First-principles data

## C dangling bond (backed by three Si, a C adatom over a second-layer C) with added NH2 near the interface of SiO2 on the polar faces of 4H-SiC, 0.4 Å into a-SiO2 from interface 1, SiO2/4H-SiC(0001) (Si face)
HSE06 hybrid DFT results
remark: one site in one model; a lower structure may be missing; the passivant also bonds to other atoms; the defect moves or rebonds away from this site; its depth differs with its charge; this method missed its lab check
thermodynamic charge-state transition energy (+1/0) measured from the valence band top of 4H-SiC: 1.75 eV